Simulation summary

zirconium adatom on titanium (0001) / transition-state theory on RPBE with PBEsol's prefactor (remark: the same calculation in r2SCAN+rVV10 missed its lab check on barriers) / hop frequency per pathway in the easiest direction at 25 °C 2.6e+10 s⁻¹
Ir(111) surface step CH₃CH(CH₃)OH(a) → CH₃C(CH₃)OH(a) + H(a) (1.9 MeCp/nm² preadsorbed), periodic surface cell of 1.61 square nanometres / r²SCAN+rVV10//rev-vdW-DF2 (remark: the same calculation in rev-vdW-DF2 missed its lab check on clean surfaces' barriers) / energy barrier for the surface reaction from the adsorbed initial state 0.66 eV
the first intermediate in the aqueous cleavage of the Ge-O bond of Ge(OH)3-OGe(OH)3 (a cluster model of GeO2) by H3PO4, 4 further explicit waters, etchant at 1 mol/L, associative path; at this point: adduct / ωB97M-V/SMD//B3LYP-D4 / WBI of the Ge–O bond to the leaving group 0.66 / intrinsic atomic orbital (IAO) charge on the Ge center 1.74 e / IAO partial charge of the leaving oxygen atom -0.91 e
reaction Ti(CH₃)Cl₃* → TiCl₃* + CH₃* on Al-terminated Al₃Ti(110) precovered with 5.7 C₂H₅ per nm², periodic surface cell of 1.4 square nanometres / harmonic transition-state theory on optB88-vdW//rev-vdW-DF2 (remark: the same calculation in rev-vdW-DF2 missed its lab check on clean surfaces' barriers; the program warned about an electronic state; the layer rearranges into a higher form than its reference, and a lower one may exist; a lower path may have been missed; only an estimate, as no saddle converged; may be too fast, as any rise to the separated fragments isn't counted) / log10 of the probability of reaction per impinging gas molecule at 300 °C, provided the layer does not block it -17.3
hexagonal La₂O₃ (space group P3̄m1, No. 164), Sn incorporated on the La sublattice, spin magnetic moments of 0 and 1 μB in charge states +1 and 0, respectively, metastable in charge state 0 / HSE06 (remark: one charge is never the lowest (negative U); one vibration describes it poorly; from an extrapolated curve; such values missed their lab check) / HR factor, q = 0, starting at the q = +1 geometry 88
(Mg, Mo) co-doped monoclinic HfO₂ (P21/c) with 3.12% Mg and 3.12% Mo on the cation sites, fully relaxed, single Hf₃₀MgMoO₆₄ SQS / HSE06 (remark: not checked against measurements) / smallest of the three pseudocubic lattice parameters 5.119 Å / intermediate axis length of the pseudocubic unit cell 5.161 Å / largest of the three pseudocubic cell lengths 5.301 Å
3C-SiC (space group F-43m), B on Si's site next to C on Si's site, in its lowest form at each charge / HSE06 (remark: not checked against measurements) / formation energy change ΔE_form of the defect in charge state 0 for a -1.5% hydrostatic change in cell volume -303 meV / formation energy change ΔE_form of the defect in charge state 0 for a +1.5% hydrostatic change in cell volume 289 meV / change in defect formation energy at -2% biaxial strain in the (001) plane, most favorable orientation, charge state 0 -601 meV / change in defect formation energy at +2% biaxial strain in the (001) plane, most favorable orientation, charge state 0 409 meV / formation enthalpy change of the defect in charge state 0 with uniaxial loading along [110] to -1% strain, preferred orientation -181 meV / formation enthalpy change of the defect in charge state 0 with uniaxial loading along [110] to +1% strain, preferred orientation 63 meV
SiO2 on Si3N4, N atom (bonded to 3 Si at 1.71 to 2.06 Å; 3.2 Å from the defect's centre; 3.2 Å into the amorphous Si3N4 from the interface) at an O vacancy (charge -1; spin moment 1 μB; 0.3 Å into the amorphous Si3N4 from the interface) in a stack / PBEsol ΔSCF on HSE06 geometries (remark: atoms' shifts narrowly missed their lab check; one small model of the interface; the carrier is trapped on other atoms nearby) / initial-state contribution to the N 1s core-level shift relative to the mean line position inside defect-free amorphous Si₃N₄ -0.68 eV / N 1s binding energy shift arising from final-state effects, relative to the average line inside the amorphous Si₃N₄ in the absence of the defect -0.35 eV
β-Ga₂O₃, Ca-Si pair (Ca_Ga–Si_Ga), lowest formation energy configuration for each q / HSEsol (remark: not checked against measurements) / (+/0) thermodynamic transition level above the valence band edge 0.43 eV / pressure coefficient of the (+1/0) transition level relative to the valence band maximum -3 meV/GPa / pressure coefficient of the energy separation from the (+1/0) level up to the CBM 47 meV/GPa
HfSi₂ (hafnium silicide) (space group Cmcm, No. 63), free-standing [001] nanowire (d = 0.92 nm), 15-atom Hf₅Si₁₀ repeat unit / PBEsol on rescaled r²SCAN geometries (remark: partly reconstructed from the ideal cut) / DOS at E_F 0.626 states/(eV atom)
NbN (space group P-6m2), Ni on Nb's site / PBEsol on r²SCAN geometries (remark: not checked against measurements) / Ni impurity formation energy, referenced to bulk Ni and bulk Nb 3.46 eV
16-formula-unit anatase TiO₂ cell containing 1 La_Ti and 1 Cl_O, most stable configuration found, fully relaxed cell, P1 symmetry / r²SCAN+rVV10 (remark: not checked against measurements) / average length of the bonds to lanthanum 2.369 Å / minimum La bond distance d_min 2.297 Å / effective coordination number (ECoN) of La 5.8 / maximum La displacement from the ideal position 0.19 Å / average length of the bonds to titanium 1.919 Å / minimum Ti bond distance d_min 1.699 Å
P-substituted Ru(101̄1) (one host atom replaced in the top layer) / r²SCAN+rVV10 on rescaled rev-vdW-DF2 geometries (remark: the same calculation in rev-vdW-DF2 missed its lab check on pure metals) / formation energy of substitutional P at the Ru site relative to PH₃(g) − 3/2 H₂(g) and Ru(s) -2.14 eV / impurity segregation energy, E(this site) − E(same site type 4.4 Å deep) -2.49 eV
gas-phase proton-transfer reaction WOF₃I + HI → WOF₂I₂ + HF / PW6B95-D3(BJ)//ωB97X-D3(BJ) (remark: the same calculation in ωB97M-V missed its lab check on activation energies) / enthalpic barrier at 298 K from infinitely separated reactants along the singlet reaction path 47.2 kJ/mol
an As vacancy near the interface of pseudomorphic In0.5Ga0.5As on InP(001), 6.6 Å into the In0.5Ga0.5As from interface 1, at a site bonded to 2 Ga + 2 In / TASK (remark: one site in one model; not converged with the cell's size; the same calculation in HSE06 missed its lab check) / effective correlation energy U_eff at charge state 0 0.00 eV / effective correlation energy U_eff at charge state -1 0.43 eV
Lu₇Pd₂Te₂ (lutetium palladium telluride) (space group Imm2, No. 44), r2SCAN-relaxed structure, a < c < b / PBEsol + Boltzmann transport with a constant mean free path (remark: the same calculation in r2SCAN missed its lab check; so anisotropic that a polycrystal's value can lie far from the mean) / n_H(295 K) from the magnitude of the mean Hall coefficient 2.52 ×10²² cm⁻³ / Hall mobility per nm of mean free path at 295 K 0.853 cm²/Vs